## Ti3AlC (space group Pm-3m), neutral C vacancy, 40-atom cell
DFT-PBEsol results
DOS near E_F (about ±0.4 eV): 0.747 states/eV per atom

## rock-salt ScN, substitutional tantalum on the scandium site, 1 in 16
DFT-PBE results
DOS near E_F (about ±0.4 eV): 0.113 states/eV per atom

## orthorhombic InSn4 (space group Ccce)
DFT-r2SCAN results
DOS near E_F (about ±0.4 eV): 0.509 states/eV per atom

## monoclinic HfZr4C2N3 (space group Cm)
PW91 results
DOS near E_F (about ±0.4 eV): 0.253 states/eV per atom

## tetragonal YNi2B2C (space group I4/mmm), substitutional copper on the nickel site, 10% Cu
DFT-PBE results
DOS near E_F (about ±0.4 eV): 0.434 states/eV per atom

## monoclinic ordered Zr0.25Ti0.75Si (space group Pm), substitutional vanadium on the titanium site (site 3 of 3), 16.7% V
DFT-r2SCAN results
DOS near E_F (about ±0.4 eV): 0.413 states/eV per atom

## Sn2Ge2C (space group Cm), In substituting for Sn (site 2 of 4), 12.5% In
DFT-PBE results
remark: doubtful
DOS near E_F (about ±0.4 eV): 0.175 states/eV per atom

## rhombohedral Ga2SbBi (space group R3m)
PW91 results
DOS near E_F (about ±0.4 eV): 0.086 states/eV per atom